PBEsol on HSE06 geometries run on monoclinic ZrO2 (space group P21/c, #14), Al incorporated on the Zr sublattice (Al_Zr), charge 0, spin 1/2, about C1 symmetry, nucleus: Zr with 7 O at 2.03 to 2.34 Å, 2.34 Å from the atom with the most spin (remark: a lower, rearranged state exists; the isotropic part lacks core polarization) finished: axial hyperfine parameter b of ⁹¹Zr (defined by A∥ = a + 2b) = 0.45 MHz
PBEsol on HSE06 geometries run on ordered Hf0.5Zr0.5O2 (space group Pc, #7), Hf monovacancy (V_Hf), polar orthorhombic phase, Hf and Zr in alternate (001) planes, charge -1, spin 1/2, about C1 symmetry, nucleus: Zr with 7 O at 2.04 to 2.29 Å, 5.12 Å from the atom with the most spin (remark: the state is in doubt; the isotropic part lacks core polarization) finished: axial hyperfine parameter b of ⁹¹Zr (defined by A∥ = a + 2b) = -0.09 MHz